First-principles data

Crystal  Case  Functional  Remark  Result
cubic GaP(110)/hexagonal WS2(0001)  -  r²SCAN+rVV10 with HSE06 band edges  -  valence offset (film less substrate) -0.33 eV; conduction offset (film less substrate) 0.38 eV
Pnma La2TiO5(001) on P-4m2 Si3Ge(112) [diamond structure (110)]  -  r²SCAN+rVV10 with HSE06 band edges  -  valence offset (film less substrate) -3.51 eV; conduction offset (film less substrate) 0.76 eV
Pb(111)–Mo-terminated MoC(0001) (tungsten carbide type) interface  -  r²SCAN+rVV10  -  work of separation 2.39 J/m²; work of adhesion (at most twice the metal's surface energy) 0.93 J/m²; contact angle 0 degrees; spacing 2.44 Å
Pt host with Re solute at T = 500 K  -  r2SCAN meta-GGA  -  free energy of segregation to grain boundaries -0.096 eV; segregation energy at the deepest site -0.360 eV; volume added per dissolved atom -1.159 Å³
Tl(0001)–BN(0001) (layered boron nitride structure) interface  -  r²SCAN+rVV10  this method failed its lab check  work of separation 0.36 J/m²; work of adhesion (at most twice the metal's surface energy) 0.36 J/m²; contact angle 104 degrees
Os on InAlP2(001)  -  r²SCAN with HSE06 band edges  this method failed a lab check: a barrier's change between two contacts on one III–V crystal; this method failed a lab check: a barrier's change between two nitrides or other such compounds on Si or Ge  electron barrier 1.07 eV; hole barrier 1.16 eV
Fm-3m Al(100) on Ibam SiS2(010)  -  r²SCAN+rVV10 with HSE06 band edges  this method failed a lab check: a barrier's change between two metals on one substrate  electron barrier 1.10 eV; hole barrier 2.78 eV
crystalline Hf3Mo on an a-HfO2 substrate, with 4.5 interfacial O atoms per nm²  -  r²SCAN with HSE06 band edges  a learned potential made the glass; doubtful  hole barrier 4.312 eV
Td-WTe2/1L PbI2 junction  -  r²SCAN+rVV10 with HSE06 band edges  this method failed a lab check: a barrier's change between two contacts, against spectra  hole barrier 2.174 eV
tetragonal CuAlTe2(103)/tetragonal AgInS2(103)  -  HSE06 hybrid DFT  not checked against measurements  valence offset (film less substrate) 0.96 eV; conduction offset (film less substrate) 1.62 eV
Sn replacing Ge or Si at the interface between Ge and the Si(111) substrate  1.95×10¹⁴ cm⁻²  r2SCAN meta-GGA  -  energy relative to the main interface site (in place of Si, in the interior of Si) 0.06 eV; energy relative to the main interface site (in place of Si, in the sixth atomic layer of Si) 0.06 eV; energy relative to the main interface site (in place of Si, in the third atomic layer of Si) 0.06 eV; energy relative to the main interface site (in place of Si, in the second atomic layer of Si) 0.07 eV; energy relative to the main interface site (in place of Si, in the first atomic layer of Si) 0.00 eV; energy relative to the main interface site (in place of Ge, in the second atomic layer of Ge) 0.07 eV
amorphous Ta1O1.52N0.65 on monolayer MoS2  -  r²SCAN with hybrid band edges  a learned potential made the glass; this method failed its lab check  electron barrier 0.726 eV; hole barrier 0.997 eV
Al(001)–Sc-terminated ScB2(0001) (aluminium diboride type) interface  -  r²SCAN+rVV10  -  work of separation 3.05 J/m²; work of adhesion (at most twice the metal's surface energy) 2.39 J/m²; contact angle 0 degrees; spacing 2.38 Å
Sb substituting for Si at the PtSi(001)/Si(001) interface  0.84×10¹⁴ cm⁻²  HSE06 hybrid DFT  the reference site may not be converged; an idealized interface; the same calculation in r2SCAN failed its lab check  segregation energy (from the interior of Si) -1.16 eV; segregation energy (from the interior of PtSi) -1.80 eV; partition energy (inside PtSi less inside Si) 0.65 eV
AuIn2 contact on AlN(0001)  -  r2SCAN meta-GGA  -  interface energy 2.10 J/m²
hexagonal Sr(10-11)/cubic Mg3P2(110) interface  -  r²SCAN+rVV10  -  shortest distance across 2.90 Å; interface dipole -1.14 eV